Simulation summary

Formula & Case & Functional & Remark & Mean ICOHP before surface modification of the Si–Ge and Si–Si backbonds that stay unbroken (surface Si that binds 1 of the added Br atoms) [eV] & Modified-surface average ICOHP of uncleaved back bonds to germanium and silicon, for surface silicon bound to 1 of the introduced bromine atoms [eV] \\
\hline
initially bare Si0.5Ge0.5(100), with buckled dimers (p(2×2)), after adsorbing 1.6 Br per nm² & 1.23 nm² cell & r2SCAN+rVV10 & from a provisional projection; one random arrangement of the alloy & -5.56 & -5.12 \\